## Ga vacancy with 2 extra H atoms near the Al<sub>2</sub>O<sub>3</sub>/GaN(0001) interface, distance from interface 1 0.8 Å, within GaN, (0001) Ga-face in contact with Al<sub>2</sub>O<sub>3</sub>
r²SCAN results
remark: one site in one model; not checked against measurements
binding energy (positive if bound) relative to 2 separate atoms of interstitial H 5.1 Å into the GaN (Fermi level at mid-gap of GaN): 6.91 eV